Simulation summary

Crystal & Case & Functional & Remark & Result \\
\hline
the reaction Si(CH3)3(OC(CH3)(CHC(CH3)(O)))* → acac* + Si(CH3)3* on Ru(0001) & acac: acetylacetonate & harmonic transition-state theory on RPBE//rev-vdW-DF2 & the reactant is unbound in this method, so this means little & log10 of the forward rate constant in s⁻¹ at 200 °C -1.8; log10 of the forward rate constant in s⁻¹ at 300 °C 0.5; log10 of the forward rate constant in s⁻¹ at 400 °C 2.2 \\
Mo(110), with half a layer of O in threefold hollows (2×1) & C atom (in C2H5; bonded to 2 H and C, and to 2 Mo of the surface) of reacted AlEt3 (split into C4H10Al (on O) and C2H5 (on Mo)), coverage 0.89 per nm² & PBEsol ΔSCF on r²SCAN+rVV10 geometries & not checked against measurements; other products may be lower & core-level C 1s binding-energy shift (relative to C bonded to 2 H, C and Al in gaseous AlEt3, after adding the adsorbate-free surface's work function) -0.61 eV \\
the reaction CH2N* → CH2* + N* on Si-terminated hexagonal MoSi2(10-11) & - & harmonic transition-state theory on RPBE//rev-vdW-DF2 & - & log10 of the forward rate constant in s⁻¹ at 200 °C 4.9; log10 of the forward rate constant in s⁻¹ at 300 °C 6.5; log10 of the forward rate constant in s⁻¹ at 400 °C 7.5; log10 of the backward rate constant in site⁻¹ s⁻¹ at 300 °C and unit coverages 2.1 \\
amorphous oxide with a metal composition of In:Ga:Zn = 1:1:2 & O atom (bonded to 2 In, 1 Ga and 1 Zn; 2.91 Å from the defect) at an O vacancy (charge +2; the missing O was bonded to 1 Ga and 2 Zn; nearest metals Zn at 1.9 Å, Zn at 2.1 Å, Ga at 2.6 Å, Ga at 3.1 Å and Zn at 3.2 Å) & HSE06 on r²SCAN geometries & such values missed their lab check; a learned potential made the glass & ¹⁷O C_Q 4.03 MHz \\
splitting of Rh(C$_2$H$_4$)$_2$* into Rh(C$_2$H$_4$)* + C$_2$H$_4$* on the mixed aluminum/rhodium-terminated RhAl(110) surface & - & optB88-vdW//rev-vdW-DF2 & this method puts whole depositions too far uphill & reaction energy at infinite separation of the adsorbed species 0.05 eV \\
an isolated pair of neutral Al and K atoms & lowest electronic state found, head-on collision, by centre-of-mass energy & scalar-relativistic MP2 & not checked against measurements & classical turning point at 1 eV 2.322 Å; classical turning point at 3 eV 1.990 Å; classical turning point at 10 eV 1.578 Å; classical turning point at 30 eV 1.258 Å; classical turning point at 100 eV 0.938 Å; classical turning point at 300 eV 0.643 Å \\
gaseous Zn(NEt2)⁺ & triplet, cation of: (diethylamido)zinc & r²SCAN-D4//ωB97X-D3(BJ) & the singlet is spin-contaminated, so the true gap is probably about twice this; the ion is at best metastable & S–T gap E$_{singlet}$ − E$_{triplet}$ (without ZPVE) 0.05 eV \\
freestanding ZrO$_2$ membrane with (101) faces and 3 cation layers, derived from the tetragonal P42/nmc polymorph & planes indexed in a 3.6 Å × 3.6 Å × 5.2 Å cell, no surface passivation, after in-plane cell relaxation, using pre-relaxation areas & r²SCAN+rVV10 & not checked against measurements; the film left that phase as it relaxed, and what it became depends on the search; the k-mesh can miss a band edge & mean ionization potential (IP) of the top and bottom surfaces 7.61 eV; EA (average of both surfaces) 3.26 eV; calculated VBM–CBM gap (counting any surface states) 4.3 eV \\